Ru(0001) with a quarter monolayer of atomic oxygen adsorbed at hcp hollows in a (2×2) arrangement, surface Ru atom (bonded to H and 9 Ru; 1.2 Å below the adsorbate-free surface's top heavy atom) beside reacted SiH2(NMe2)2 (split into C4H12N2Si (on O and Ru) and 2 × H (on Ru)), coverage 0.99 per nm² by r2SCAN+rVV10 (remark: other products may be lower) → Ru–H bond length 1.87 angstrom, d_min(Ru–Ru) 2.56 angstrom, largest bond length d(Ru–Ru) 2.72 angstrom